First-principles data

HSE06 hybrid DFT predicts that N-on-O substitutional defect near the amorphous HfO₂/amorphous InGaZn₄O₇ heterointerface (interface 2, depth 4.0 Å into a-InGaZn₄O₇, CN(Ga) = 1, CN(Zn) = 2) (remark: one site in one model; a metastable level; the glass itself may hold the carrier; not converged with the cell's size; this method missed its lab check) has a transition level above valence band of amorphous InGaZn4O7 (+3/+2) of 0.96 eV, a transition level below conduction band of amorphous InGaZn4O7 (+3/+2) of 1.51 eV, a transition level above valence band of amorphous HfO2 (+3/+2) of 0.99 eV, a transition level below conduction band of amorphous HfO2 (+3/+2) of 4.56 eV, a transition level above valence band of amorphous InGaZn4O7 (+2/+1) of 2.19 eV and a transition level below conduction band of amorphous InGaZn4O7 (+2/+1) of 0.28 eV.